Calculated properties

SevenNet-0 (machine-learned potential) gives C4Ge2Si3Sn3 in Pmm2 a lowest q = 0 optical phonon frequency ν_opt (minus sign if imaginary) of 12.24 cm-1.
DSH gives C12H12N2S2 in P-1 a calculated bandgap energy of 4.94 eV.
DFT-r2SCAN gives CHfMn in P-62m a heat of formation of -0.33 eV per atom.
DFT (LDA) predicts that Fe4Mn5Ru in P4/mmm has a magnetization M of 1.45 μB per atom.
DFT-r2SCAN predicts that Al3N9OSi5 in Pbcm has a lowest q = 0 optical phonon frequency ν_opt (minus sign if imaginary) of -285.7 cm-1, an average high-frequency dielectric constant of 4.479 and a mean long-wavelength refractive index of 2.116.
DFT (LDA) predicts that O4Sr in C2/c (shear strain of +3.6% between the [100] and [010] directions) has an electronic density of states near the Fermi level (within about 0.2 eV) of 0.982 states/eV per atom, an energy relative to the unstrained structure of 1.076 meV per atom and a σ_shear of 0.889 GPa.
DFT-HSE06 predicts that CrIrZn4 in C2/m (remark: not the ground state) has a V/N of 14.2 A^3/atom.
r2SCAN+rVV10 predicts that Ti2PtTe6 in C2/m (at 6 GPa) has a V/N of 24.6 A^3/atom.
DFT-PBEsol gives MnFe5CoNi in Immm (+3% biaxial strain in the (001) plane, other dimensions held) a ⟨dNN⟩ of 2.473 Å, a min. Fe–1NN distance of 2.473 Å and a largest Fe–ligand distance in the first coordination shell of 2.473 Å.
DFT-PBEsol gives 4H-CGe a V/N of 11.9 A^3/atom.
MACE-MPA-0 (machine-learned potential) predicts that Pt2SiSn in P2_1/m (remark: without LO-TO splitting) has a top zone-centre optical mode of 303 cm-1.
DFT-r2SCAN predicts that Au4In in Imma has a mass density of 16.14 g cm⁻³, a ⟨dNN⟩ of 2.833 Å and a d_avg (Au site to first-shell neighbours) of 2.992 Å.
TM predicts that BaSrAu2S2Br2 in P4mm (remark: doubtful: it includes the strain energy of another functional's geometry) has a heat of formation of -1.20 eV per atom.
DFT-r2SCAN gives Pt2Ta3 in I4/mmm a calculated bandgap energy of 0.00 eV.
DFT-HSE06 predicts that Sc2Cu2Al2InSn in Cmmm (+2.25% biaxial strain in the (100) plane) has a V/N of 18.6 A^3/atom.
SCAN predicts that AlNb6Sn in Pm-3 has an electronic density of states near the Fermi level (within about 0.2 eV) of 1.325 states/eV per atom.